Calculated properties

When the reaction Sc(MeCp)2* → Sc(MeCp)* + (MeCp)* on Sc/Si-terminated ScSi(010) (axes c < a < b) is calculated with rev-vdW-DF2 (remark: a much lower path may exist; DFT didn't follow the whole path), the length of the breaking Sc-C bond in the transition state is 2.48 Å, the TS imaginary mode frequency with a frozen slab (absolute value) is 68 cm-1, the net charge on the adsorbate at the saddle point (Bader partitioning) is -0.27 e and the ZPE correction to the forward barrier is 0.01 eV.